With TASK, we obtain for Se substituted for the threefold N of a dangling bond backed by two Si and one Al, near the interface of Si₃N₄ with the polar faces of Al₀.₂₅Ga₀.₇₅N (within amorphous Si₃N₄, 1.1 Å from interface 1 (Al₀.₂₅Ga₀.₇₅N (0001), metal face, against Si₃N₄)) (remark: one site in one model; one charge is only metastable; the glass itself may hold the carrier; involves a charge at which the stack's own anions bond to each other; the defect moves or rebonds away from this site; the carrier is trapped on other atoms nearby; the same calculation in HSE06 missed its lab check) an ε(+2/+1) − E_VBM, Al₀.₂₅Ga₀.₇₅N of 0.04 eV.
With HSE06, we obtain for a Ga vacancy near the interface of SiO2 on the polar faces of Al0.25Ga0.75N (1.2 Å into the Al0.25Ga0.75N from interface 2, the N face, (000-1), of Al0.25Ga0.75N against SiO2, at a site bonded to 4 N) (remark: one site in one model; a metastable level; includes a wider rearrangement of the stack; not converged with the cell's size; this method missed its lab check) an ε(+1/0) − E_VBM, Al₀.₂₅Ga₀.₇₅N of 2.02 eV, a conduction band minimum of Al₀.₂₅Ga₀.₇₅N minus the (+1/0) charge transition level of 1.70 eV, a +1/0 trap level above the valence band edge of amorphous SiO₂ of 2.91 eV and a trap level (+1/0) below EC of a-SiO₂ of 4.56 eV.
With r2SCAN, we obtain for vacant N site near the boundary between Al₂O₃ and Al₀.₂₅Ga₀.₇₅N(0001) (3.5 Å inside Al₀.₂₅Ga₀.₇₅N from its N-polar (000-1) interface with Al₂O₃ (interface 2), bonded to 4 Ga) (remark: one site in one model; a metastable level in HSE06; not converged with the cell's size; the same calculation in HSE06 missed its lab check) an ε(+3/+2) − E_VBM, Al₀.₂₅Ga₀.₇₅N of 0.58 eV.